[r2SCAN meta-GGA] CsRbBi2O4 (space group C2): cell volume per atom = 23.1 A^3/atom
[r2SCAN meta-GGA] Ta2Nb5Pd2 (space group P-1): cell volume per atom = 17.2 A^3/atom
[r²SCAN+rVV10] Na3PaPu2Te6 (space group C2/m): cell volume per atom = 32.5 A^3/atom
[r²SCAN+rVV10] Cs5Se2I (space group I4/mcm): cell volume per atom = 45.5 A^3/atom